DFT results

Sn2GeSi in Ama2, (100) surface, 8.5 Å film, hydrogen-capped by r²SCAN → ionization energy 4.7 eV
Rb2CoO3 in Cmce, (110) facet, 7.8 Å thick film by HSE (remark: not the ground state; doubtful: the cells may be in different spin or electronic states, so their differences needn't come from the stated change) → ionization energy 4.3 eV
ordered Zr0.25Ti0.75Se2, neutral antisite Zr on the Ti sublattice (ZrTi) in a sheet, 36-atom simulation cell by HISS → ionization energy 5.9 eV
Bi2In2Sb2Te9, sheet by TASK → ionization energy 5.1 eV
YLuO3 in R-3, (0001) facet, 5.0 Å thick film by HSE → ionization energy 4.1 eV
WSTe, sheet by r2SCAN+rVV10 (remark: doubtful) → ionization energy 5.9 eV
KAs in P212121, (001) surface, 11.5 Å film by HSE → ionization energy 2.2 eV
copper germanium sulfide in Fdd2, (010) facet, 11.2 Å thick film by HSE12s → ionization energy 5.9 eV